Simulation summary

compound & functional & log10 of the forward rate constant in s⁻¹ (200 °C) & log10 of the forward rate constant in s⁻¹ (300 °C) & log10 of the forward rate constant in s⁻¹ (400 °C) & log10 of the backward rate constant in s⁻¹ (300 °C, per site at unit coverages) \\
\hline
the reaction CH2CC* → CHCC* + H* on Al/Ni-terminated NiAl(110) & harmonic transition-state theory on RPBE//rev-vdW-DF2 & -0.1 & 2.2 & 3.9 & 5.8 \\